At the DFT-r2SCAN level, Ni6AlSn (space group P4/mmm) shows a volume of 11.8 Å3/atom.

At the DFT-r2SCAN level, the (1-10) surface of Cu4Mo5O17 (space group P-1) shows a surface energy of 0.40 J m-2.

At the DFT-r2SCAN level, tetragonal tribarium silicate (space group I4/mcm, tetragonal) shows a modulus of rigidity (G) of 40 GPa and a Young's modulus of 103 GPa.

According to DFT-r2SCAN, tetragonal Mn2InSn (space group I4mm, tetragonal) has a modulus of rigidity (G) of 42 GPa and a Young's modulus of 104 GPa.